DFT results

tetragonal barium metaplumbate (I4/mcm)
functional: DFT (PBEsol)
lattice constant a: 5.987 Å
lattice constant c: 8.723 Å
density: 8.339 g/cm³
mean distance to the nearest neighbour: 2.284 Å
mean distance from Pb to its 6 nearest neighbours: 2.173 Å
observed: BaPbO3 (perovskite type): density 8.352 g/cm³ (X-ray cell volume)

InGaSSe (R3m)
functional: PBEsol+D3(BJ)
remark: without LO-TO splitting
highest zone-center phonon frequency: 307 cm⁻¹

(001)-oriented Co2NiSi6 surface (Immm), t_film = 11.2 Å
functional: DFT-LDA
surface energy: 2.05 J/m²

HfZr4C2N3 (Cm), neutral Zr-site vacancy (VZr) (site 1 of 4), 30-site supercell, all Δμ = 0 relative to the elemental phases
functional: DFT (PBE)
formation energy: 5.19 eV

(11-20)-oriented ordered Cd0.5Hg0.5Te surface (P3m1), t_film = 4.6 Å
functional: AM05
ionization potential: 5.33 eV

(11-20)-oriented YZnPO surface (R-3m), t_film = 5.8 Å
functional: DFT (PBE)
remark: doubtful: it includes the strain energy of another functional's geometry
surface energy: 1.05 J/m²

GaP (gallium phosphide) (R-3m), neutral Ga-on-P antisite defect (GaP), (0001)-oriented, in-plane biaxial strain of +0.75%, supercell size 28 atoms
functional: DFT (PBEsol)
mean outward shift of the defect site's first shell of neighbours: 0.078 Å
largest shift of a host atom: 0.089 Å

(010)-oriented ordered AlP0.5As0.5 surface (Cm), t_film = 17.9 Å
functional: DFT (PBE)
electron affinity: 4.43 eV